Computed values

an YB2C2(100) slab (P4/mbm) (terminated by Y over B) was studied in r²SCAN, where its electron work function equals 2.72 eV. The Sm_Hg defect in CdHgTeSe (R3m) (growth conditions most conducive to defect formation) was studied in r2SCAN+rVV10 with HSE06 band edges, where its defect formation enthalpy with the Fermi energy at midgap equals 1.59 eV. The B_Sn defect in SnCaSr (Pnma) was studied in r2SCAN with HSE06 band edges, where its no-phonon line energy for hole trapping by the defect in charge state -1 equals 0.45 eV, its reorganization energy for hole capture by the q = -1 defect equals 0.16 eV, its mean phonon energy E_ph for capture of a hole by the -1 charge state equals 18 meV, its Huang–Rhys factor (lower bound) for hole capture in the -1 charge state equals 9.0, its classical hole capture barrier (q = -1) equals 0.13 eV and its E_em (radiative h⁺ capture, initial charge -1) equals 0.29 eV. Within r2SCAN+rVV10 with HSE06 band edges, the Fe_Mg defect in MgSr2As2 (Cmc2_1) is found to have a zero-phonon line energy E_ZPL for capture of an electron by the defect with charge +1 of 1.25 eV, a reorganization energy for electron capture by the q = +1 defect of 0.33 eV, a ⟨ħω⟩ (e⁻ capture, initial q = +1) of 20 meV, a lower bound on the Huang–Rhys factor S for electron capture in charge state +1 of 16.1, a classical barrier for nonradiative electron capture in the +1 charge state of 0.65 eV and a luminescence band maximum for radiative capture of an electron by the defect with charge +1 of 0.92 eV.